Simulation summary

We ran r²SCAN+rVV10 on Br3 Na1 Sn1 in R3c and found that its largest coupling of a shear thickness vibration is 48.2 %.

We ran DFT (PBEsol) on Ga3 La3 Mg1 O14 Si2 in P321 and found that its largest coupling of a shear thickness vibration is 0.1 %, its largest transverse coefficient e31,f of a clamped film is 0.23 C/m² and its largest harvesting figure e31,f²/ε is 0.3 GPa.

When Na2SO4·H2O in P1 is calculated with DFT (PBEsol), the largest coupling of a shear thickness vibration is 11.0 %, the largest transverse coefficient e31,f of a clamped film is 0.34 C/m² and the largest harvesting figure e31,f²/ε is 2.6 GPa.

We ran DFT-LDA on KAlSiS4 in I-4 and found that its largest coupling of a shear thickness vibration is 6.2 %, its largest transverse coefficient e31,f of a clamped film is 0.38 C/m² and its largest harvesting figure e31,f²/ε is 2.3 GPa.